LaY2Ag4Sn4 [Immm, #71]; r2SCAN; states at the Fermi level: 0.22 per eV per atom